First-principles data

Calculations on Hf2Si on 4H-SiC(000-1) with r2SCAN yield an interfacial energy of 1.76 J m-2.
With r2SCAN+rVV10, we obtain for AgMg (110) bonded to aluminium diboride-type ScB2 (10−11) a work of separation (WoS) of 1.89 J m-2, an adhesion energy Wad (capped at twice the metal's surface energy) of 1.89 J m-2, a contact angle of 43 ° and an interfacial separation of 2.23 Å.
Calculations on a Mg (0001)/VTc (111) junction with r2SCAN+rVV10 yield a work of interfacial separation of 2.91 J m-2, a shortest nearest-neighbor distance across the interface of 2.65 Å and a contact potential Vc of -0.29 eV.
Calculations on the InP/Ga0.25In0.75As heterojunction grown on InP(110) with HSE06 with spin–orbit coupling yield a conduction band discontinuity ΔEc (positive if higher in Ga0.25In0.75As) of -0.375 eV, a valence band discontinuity ΔEv (positive if higher in InP) of -0.536 eV, a computed energy gap of InP of 1.384 eV and a computed energy gap of Ga0.25In0.75As of 0.473 eV.
With HSE06 with spin–orbit coupling, we obtain for In0.625Al0.375As0.5625Sb0.4375/InAs on GaSb(001) a conduction band discontinuity ΔEc (positive if higher in InAs) of -0.676 eV, a valence band discontinuity ΔEv (positive if higher in In0.625Al0.375As0.5625Sb0.4375) of 0.174 eV, a computed energy gap of In0.625Al0.375As0.5625Sb0.4375 of 0.764 eV and a computed energy gap of InAs of 0.263 eV.
Calculations on the NbSi2/AlGaN2 (0001) interface with r2SCAN yield an interfacial energy of 2.16 J m-2.
With r2SCAN, we obtain for Al substituting for Si at the Si(001)/SiO2 interface (dimer-containing model) (1.69·10¹⁴ at./cm²) (remark: an idealized interface; this method failed its lab check) a solute segregation energy ΔE_seg referenced to a bulk-like site in Si of -1.04 eV.
Calculations on amorphous Hf0.6Ti0.4O2 on 4H-SiC with r2SCAN (remark: a learned potential made the glass) yield a gate dielectric density of 6.734 g/cc and a gate dielectric optical permittivity ε_opt of 4.366.
Calculations on a NbAu2 (11-20)/BaHfN2 (001) junction with r2SCAN+rVV10 yield a shortest nearest-neighbor distance across the interface of 1.96 Å and a potential step due to the interface dipole of 4.19 eV.
Calculations on CuPd (110) bonded to berlinite-type AlPO4 (10−12) with r2SCAN+rVV10 yield an interfacial separation of 1.99 Å.
Calculations on Pd (111) bonded to C (001) (diamond type) with r2SCAN+rVV10 yield an interfacial separation of 1.90 Å.
With r2SCAN with hybrid band edges, we obtain for amorphous Ti0.8Ga0.2O1.63N0.18 on 4H-SiC (remark: a learned potential made the glass) a valence band discontinuity ΔEv (positive if higher in 4H-SiC) of 1.616 eV.